With DFT-PBE, we obtain for AuGa(100) (space group Pnma) (9.3 Å slab) a surface energy σ of 0.72 J/m^2.

With revPBE, we obtain for Si₂Ta(001) (space group I4/mmm) (4.1 Å slab) (remark: doubtful: it includes the strain energy of another functional's geometry) a surface energy σ of 1.95 J/m^2.

With EAM (force field), we obtain for the (100) surface of TaMo (space group Cmmm) (11.3 Å film) a surface energy σ of 2.49 J/m^2.

Calculations on LaRhSi₃(100) (space group I4mm) (8.5 Å slab) with SevenNet-0 (machine-learned potential) yield a surface energy σ of 0.94 J/m^2.

Calculations on GeN₄Si₂(010) (space group P2₁/m) (7.5 Å slab) with PET-OMat-S (machine-learned potential) yield a surface energy σ of 2.41 J/m^2.

Calculations on the (001) surface of HfVO4 (space group P21) (5.0 Å film) with vdW-DF-cx (remark: doubtful: it includes the strain energy of another functional's geometry) yield a surface energy σ of 2.71 J/m^2.

With DFT (LDA), we obtain for phenacite-type Ge₃N₄(0001) (7.8 Å slab) (remark: doubtful: it includes the strain energy of another functional's geometry) a surface energy σ of 2.28 J/m^2.

Calculations on N₃NbTi₂(10-10) (space group P-3m1) (10.4 Å slab) with MACE-MPA-0 (machine-learned potential) yield a surface energy σ of 2.44 J/m^2.

With MEAM (force field), we obtain for L1₁-ordered CuPt(10-10) (3.9 Å slab) a surface energy σ of 1.63 J/m^2.

With DFT-PBE, we obtain for the (100) surface of Cu2TlTe2 (space group I4/mmm) (3.9 Å film) (remark: doubtful: it includes the strain energy of another functional's geometry) a surface energy σ of 0.21 J/m^2.

With DFT-PBE, we obtain for Al₃Co₂(100) (space group C2/m) (14.8 Å slab) (remark: doubtful: it includes the strain energy of another functional's geometry) a surface energy σ of 0.89 J/m^2.

With MACE-MPA-0 (machine-learned potential), we obtain for the (11-20) surface of SrIn2SbP (space group P63mc) (4.4 Å film) a surface energy σ of 0.42 J/m^2.

When Cr (bcc, Im-3m) is measured, the mean surface energy is 2.2 J/m². Calculations on Cr(110) (space group Im-3m) (8.0 Å slab) with DFT-PBEsol (remark: doubtful) yield a surface energy σ of 3.62 J/m^2.

With SevenNet-0 (machine-learned potential), we obtain for the (100) surface of Nb2CN (space group Imm2) (8.9 Å film) a surface energy σ of 1.92 J/m^2.

Calculations on N₂TiZr(11-20) (space group R-3m) (4.7 Å slab) with DFT (LDA) (remark: doubtful: it includes the strain energy of another functional's geometry) yield a surface energy σ of 3.27 J/m^2.

Calculations on β-N₄Sn₃(0001) (8.6 Å slab) with DFT-PBE (remark: doubtful: it includes the strain energy of another functional's geometry) yield a surface energy σ of 1.52 J/m^2.

With DFT-PBE, we obtain for GeSiZr₂(100) (space group Pmn2₁) (5.7 Å slab) (remark: doubtful: it includes the strain energy of another functional's geometry) a surface energy σ of 1.61 J/m^2.

Calculations on ScSi₄Sr(100) (space group I-4m2) (8.4 Å slab) with DFT-PBEsol yield a surface energy σ of 0.80 J/m^2.

With DFT (LDA), we obtain for the (0001) surface of D019 Fe3Ge (space group P63/mmc) (6.2 Å film) (remark: doubtful: it includes the strain energy of another functional's geometry) a surface energy σ of 2.12 J/m^2.

Calculations on α-H₂Mg(001) (18.0 Å slab) with PET-OMat-S (machine-learned potential) yield a surface energy σ of 0.68 J/m^2.

Calculations on Al₄PdZn(100) (space group I422) (12.4 Å slab) with DFT-PBE yield a surface energy σ of 1.04 J/m^2.

Calculations on AlCuTi(11-20) (space group P3m1) (6.9 Å slab) with DFT-PBE yield a surface energy σ of 1.39 J/m^2.

With DFT-PBE, we obtain for MnP-type TeZr(100) (7.4 Å slab) a surface energy σ of 0.98 J/m^2.

Calculations on the (001) surface of CoCu2 (space group I4/mmm) (16.5 Å film) with PET-OMat-S (machine-learned potential) yield a surface energy σ of 1.59 J/m^2.

With DFT-PBE, we obtain for Cl₆Cs₂Ta(111) (space group Fm-3m) (18.4 Å slab) a surface energy σ of 0.06 J/m^2.

With DFT-PBE, we obtain for the (110) surface of B2 CoAl (space group Pm-3m) (6.0 Å film) (remark: doubtful: it includes the strain energy of another functional's geometry) a surface energy σ of 2.17 J/m^2.

Calculations on Al₂AsP(010) (space group Cm) (7.9 Å slab) with DFT-PBEsol (remark: doubtful: it includes the strain energy of another functional's geometry) yield a surface energy σ of 0.87 J/m^2.

Experiment gives Ni (Fm-3m) a mean surface energy of 1.9 J/m². Calculations on the (111) surface of Ni (space group Fm-3m) (6.0 Å film) with WC (remark: doubtful: it includes the strain energy of another functional's geometry) yield a surface energy σ of 2.28 J/m^2.

Calculations on the (110) surface of double perovskite LiBa2ReO6 (space group Fm-3m) (5.7 Å film) with DFT-PBEsol yield a surface energy σ of 0.62 J/m^2.

With DFT-r2SCAN, we obtain for the (100) surface of Pt3Ni4 (space group C2/m) (16.0 Å film) (remark: doubtful: it includes the strain energy of another functional's geometry) a surface energy σ of 2.13 J/m^2.

Experiment gives Pd (fcc, Fm-3m) a mean surface energy of 2.1 J/m². Calculations on hcp Pd(10-10) (14.4 Å slab) with DFT-r2SCAN yield a surface energy σ of 1.53 J/m^2.

With DFT-PBE, we obtain for the (11-20) surface of Sn2CGe (space group P3m1) (7.9 Å film) a surface energy σ of 0.35 J/m^2.